Computed values

[r2SCAN with HSE06 band edges] crystalline MoN/amorphous HfO2 interface, with 7 O/nm² at the interface (remark: a learned potential made the glass; doubtful): Schottky barrier to the valence band = 2.68 eV
[r2SCAN with HSE06 band edges] crystalline Ru3Ti/amorphous ZrO2 interface, with 7 O/nm² at the interface (remark: a learned potential made the glass; doubtful): Schottky barrier to the valence band = 3.366 eV
[r2SCAN with HSE06 band edges] Pt/amorphous ZrO2 interface (remark: a learned potential made the glass; doubtful): Schottky barrier to the valence band = 2.821 eV
[r2SCAN with HSE06 band edges] crystalline NbV on amorphous Al2O3 with 4.5 O/nm² between them (remark: a learned potential made the glass; doubtful): Schottky barrier to the valence band = 4.002 eV
[r2SCAN with HSE06 band edges] crystalline NbAlN2/amorphous Al2O3 interface (remark: a learned potential made the glass; doubtful): Schottky barrier to the valence band = 3.929 eV
[r2SCAN with hybrid band edges] amorphous Y0.7Ti0.3O1.65/4H-SiC heterojunction (remark: a learned potential made the glass): valence band offset (barrier for holes from 4H-SiC into Y0.7Ti0.3O1.65) = 2.52 eV
[r2SCAN with HSE06 band edges] Y3Zr/amorphous SiO2 interface (remark: a learned potential made the glass; doubtful): Schottky barrier to the valence band = 5.954 eV
[r2SCAN with HSE06 band edges] crystalline IrOs/amorphous Al2O3 interface (remark: a learned potential made the glass; doubtful): Schottky barrier to the valence band = 3.448 eV